First-principles data

At the AM05 level, Pb₃Mg₂ in R-3m shows a lowest optical phonon at the zone centre (negative if imaginary) of 14.07 cm⁻¹. According to PET-MAD-S 1.6 (machine-learned potential), SnAg₂Cl₆ in R-3 has a lowest optical phonon at the zone centre (negative if imaginary) of 25.52 cm⁻¹. At the r²SCAN+D3(BJ) level, AcOH in R-3m shows a lowest optical phonon at the zone centre (negative if imaginary) of 76.89 cm⁻¹, a mean electronic relative permittivity of 4.087, a long-wavelength refractive index (mean over directions) of 2.022 and a birefringence (extraordinary less ordinary index) of -0.004. According to MACE-MPA-0 (machine-learned potential), CdMgSr₁₀ in I4/mmm has a lowest optical phonon at the zone centre (negative if imaginary) of 36.20 cm⁻¹. At the SevenNet-0 (machine-learned potential) level, Zn₃MgSe₂Te₂ in P3m1 (-2.4% biaxial strain in the (0001) plane) shows a lowest optical phonon at the zone centre (negative if imaginary) of 19.42 cm⁻¹. According to PBEsol, Al₂GaP₃ in I-4m2 has a lowest optical phonon at the zone centre (negative if imaginary) of 106.8 cm⁻¹, a mean lattice thermal conductivity at 300 K of 39.30 W/(m K), a lattice thermal conductivity across the c axis at 300 K of 43.80 W/(m K) and a mean lattice thermal conductivity at 300 K with a single isotope of each element of 40.11 W/(m K). According to SevenNet-l3i5 (machine-learned potential), Pd3CuNi2In6 in R-3 (on the lattice of Pd3CuAu2In6) has a lowest optical phonon at the zone centre (negative if imaginary) of 39.22 cm⁻¹. At the HSE06 level, beta-ZrSi (+2.4% uniaxial strain along [010], other dimensions held) shows a lowest optical phonon at the zone centre (negative if imaginary) of 156.4 cm⁻¹.